First-principles data

Rb₂Ag₂HfS₄ (C222) | MACE-MPA-0 (machine-learned potential) (remark: without LO-TO splitting) | top zone-centre optical mode: 357 cm⁻¹
Cu₁₃Co₂ (C2/m) | PET-OMat-S (machine-learned potential) (remark: without LO-TO splitting) | top zone-centre optical mode: 247 cm⁻¹
Hf2AlO (P63/mmc) | DFT (PBEsol) (remark: without LO-TO splitting) | top zone-centre optical mode: 473 cm⁻¹
CuCo₂Ni (I4̄m2) | EAM (force field) (remark: without LO-TO splitting) | top zone-centre optical mode: 310 cm⁻¹
Y2TeS (R3m) | BEEF-vdW (remark: without LO-TO splitting) | top zone-centre optical mode: 291 cm⁻¹
Na₂SiS₃ (Cmc2₁) | PET-MAD-S 1.6 (machine-learned potential) (remark: without LO-TO splitting) | top zone-centre optical mode: 575 cm⁻¹
RbGdTe₂ (R3̄m) | PET-OMat-S (machine-learned potential) (remark: without LO-TO splitting) | top zone-centre optical mode: 135 cm⁻¹
LaY₄ScO₉ (Cm) | SevenNet-0 (machine-learned potential) (remark: without LO-TO splitting) | top zone-centre optical mode: 609 cm⁻¹
HfAlPd6 (P4/mmm) | PET-OMat-S (machine-learned potential) (remark: without LO-TO splitting) | top zone-centre optical mode: 234 cm⁻¹
Nb₃CrAl₂Si₂ (P3m1) | r2SCAN meta-GGA (remark: without LO-TO splitting) | top zone-centre optical mode: 450 cm⁻¹
Ta₅Ge₂C₃ (R3̄m) | PET-OMAD-S (machine-learned potential) (remark: without LO-TO splitting) | top zone-centre optical mode: 648 cm⁻¹
Zr₄GeC₂Se (P6̄m2) | DFT (PBEsol) (remark: without LO-TO splitting) | top zone-centre optical mode: 567 cm⁻¹
SiHBr₃ (P6₃), at 2 GPa | HSE06+D3 (remark: without LO-TO splitting) | top zone-centre optical mode: 2350 cm⁻¹
Ti6CrMn5 (Cmmm) | MACE-MPA-0 (machine-learned potential) (remark: without LO-TO splitting) | top zone-centre optical mode: 265 cm⁻¹
Ti5W4Al (P4/mmm) | EAM (force field) (remark: without LO-TO splitting) | top zone-centre optical mode: 270 cm⁻¹
CaZn₂Bi₂ (P3̄m1) | BEEF-vdW (remark: without LO-TO splitting) | top zone-centre optical mode: 155 cm⁻¹
GaBN₂ (P6̄m2) | PET-MAD-S 1.6+D3(BJ) (machine-learned potential) (remark: without LO-TO splitting) | top zone-centre optical mode: 1079 cm⁻¹
C₁₂O₁₂Ru₄S₄ (I4̄3m), at 3 GPa | r2SCAN+rVV10 (remark: without LO-TO splitting) | top zone-centre optical mode: 2164 cm⁻¹
CaIn₂O₄ (Fd3̄m) | DFT (PBEsol) (remark: without LO-TO splitting) | top zone-centre optical mode: 581 cm⁻¹
Ba₂PbRu₃O₉ (R3̄m) | SevenNet-l3i5 (machine-learned potential) (remark: without LO-TO splitting) | top zone-centre optical mode: 602 cm⁻¹
ZrNbAl₆ (Amm2) | PET-MAD-S 1.6 (machine-learned potential) (remark: without LO-TO splitting) | top zone-centre optical mode: 349 cm⁻¹
Zn₂InSb₂ (I4/mmm) | MACE-MPA-0 (machine-learned potential) (remark: without LO-TO splitting) | top zone-centre optical mode: 150 cm⁻¹
ZnSnO3 (P4/mbm) | rigid-ion Morse (force field) (remark: without LO-TO splitting) | top zone-centre optical mode: 889 cm⁻¹
LaInAl2O6 (R32) | SevenNet-l3i5 (machine-learned potential) (remark: without LO-TO splitting) | top zone-centre optical mode: 726 cm⁻¹
Mn₂B₃ (P6₃/mmc) | PET-OMat-S (machine-learned potential) (remark: without LO-TO splitting) | top zone-centre optical mode: 802 cm⁻¹
La₄Au₃Cu (Pmm2) | PET-OMat-S (machine-learned potential) (remark: without LO-TO splitting) | top zone-centre optical mode: 112 cm⁻¹
Ta₄Os₂NiPdSn₄ (I4̄) | MACE-MPA-0 (machine-learned potential) (remark: without LO-TO splitting) | top zone-centre optical mode: 199 cm⁻¹
Sb₄TeSe₃I₄ (P3m1) | PET-OMAD-S+D3(BJ) (machine-learned potential) (remark: without LO-TO splitting) | top zone-centre optical mode: 201 cm⁻¹
Mo₂RhNi (P4/mmm) | DFT (PBEsol) (remark: without LO-TO splitting) | top zone-centre optical mode: 226 cm⁻¹
C₉F₅N (P1̄) | rVV10 (remark: without LO-TO splitting) | top zone-centre optical mode: 2310 cm⁻¹
TaCrIrNi (Pmmm) | DFT-LDA (remark: without LO-TO splitting) | top zone-centre optical mode: 275 cm⁻¹
C₃H₆CrN₂O₆ (P2₁/m), at 0.5 GPa | rVV10 (remark: without LO-TO splitting) | top zone-centre optical mode: 3480 cm⁻¹